Crystal  Symmetry  Theory  net magnetic moment μ [μ_B/atom]
Cd(NH3)2Cl2  C2/m  r2SCAN+rVV10  0.00
NaLaSi4  No. 164  DFT-r2SCAN  0.00
Li4CuGaSe4  No. 11  DFT-r2SCAN  0.00
RbGdO2  No. 166  r2SCAN+rVV10  0.00
ZnCo2N2  No. 164  DFT-r2SCAN  0.00
cation-ordered rock-salt Li3NbO4  -  DFT-HSE06  0.00
YZr2O5Cl  No. 14  r2SCAN+rVV10  0.00
Ba2Mg5Ag5  No. 47  DFT-r2SCAN  0.00
Sr11Pb4Ti10O35  No. 1  DFT-r2SCAN  0.00
Ni2Ge  Pnma  DFT-r2SCAN  0.00
CuBe2GaSe4  I-42m  DFT-r2SCAN  0.00
RbLiCuAlSnS5  P2221  DFT-HSE06  0.00